Calculated properties

[PET-MAD-S 1.6 (machine-learned potential)] W2ZnO4 [Fd-3m], (111) biaxial strain, ε = -0.75%: lowest optical-branch frequency at the BZ center (negative for an imaginary mode) = -503.5 1/cm
[r²SCAN] Ti4PdHg [P4/mmm], on the lattice of Zr4PdHg: average nearest-neighbor distance ⟨dNN⟩ = 2.980 angstrom, mean first-shell distance at the Ti site = 3.198 angstrom
[PBEsol] Ga2B2N2SbAs [Cm]: lowest optical-branch frequency at the BZ center (negative for an imaginary mode) = 81.22 1/cm
[PBEsol] KAlH2 [Cmcm]: formation enthalpy = -0.19 eV/atom
[HSE06] Ti4Cd3 [P6/mmm] (remark: doubtful): atomic volume = 18.5 Å3/atom
[MVS] rhombohedral BiAlO3: calculated Eg^dir = 3.501 eV
[HSE06] BaLiSi [P63/mmc]: density of states within about 0.2 eV of the Fermi energy = 0.880 states/eV per atom
[r²SCAN+D3(BJ)+SOC] ordered Hg0.5Cd0.5S [Cm]: calculated bandgap = 0.62 eV